Q: What does r²SCAN+rVV10 give for Cl<sub>6</sub>LiNa<sub>2</sub>Pu in R3?
A: The site moments (Pu) is 4.69 μB.

Q: What does DFT (r2SCAN) give for CeS<sub>3</sub>Y in Pnma?
A: The site moments (Ce) is 0.97 μB.

Q: What does DFT (r2SCAN) give for BrEuO<sub>3</sub>Te in Pnma?
A: The site moments (Eu) is 5.94 μB and the site moments (Br) is -0.05 μB.

Task: estimate the DFT (r2SCAN) result for Ni<sub>4</sub>RhZr in F-43m.
Answer: site moments (Zr) -0.15 μB, site moments (Ni) 0.49 μB and site moments (Rh) 0.50 μB

Task: estimate the DFT (r2SCAN) result for CoRhTi<sub>2</sub> in Fm-3m.
Answer: site moments (Co) 1.56 μB and site moments (Rh) 0.29 μB

Task: estimate the DFT (r2SCAN) result for CrNi12Ge3 in P4/mmm.
Answer: site moments (Cr) 2.27 μB

Q: What does r²SCAN+U+rVV10 give for RbCaMn2I8 in P-3?
A: The site moments (Mn) is 4.43 μB.

Task: estimate the DFT (r2SCAN) result for CaScSn in Pnma.
Answer: site moments (Ca) 0.08 μB, site moments (Sc) 0.52 μB and site moments (Sn) -0.04 μB